Calculated properties

1. Cu4SnAs10 in R3m, rhombohedral: MACE-MPA-0 (machine-learned potential) bulk modulus B 46 GPa
2. Na2TaNbO6 in R3, rhombohedral, (0001) plane strained biaxially by -1%: HSE06@PBE calculated bandgap 6.27 eV